First-principles data

Crystal  Case  Method  Remark  Quadrupole coupling C_Q of ⁷¹Ga [MHz]
amorphous In-Ga-Zn oxide (In:Ga:Zn = 1:4:1)  Ga atom (bonded to 4 O; 2.67 Å from the defect) at interstitial H (charge +1; as a hydroxyl; nearest metals Zn at 2.5 Å, Ga at 2.5 Å, Ga at 2.6 Å, Zn at 2.6 Å and Ga at 2.7 Å)  HSE06 on r2SCAN geometries  such values missed their lab check; a learned potential made the glass  7.4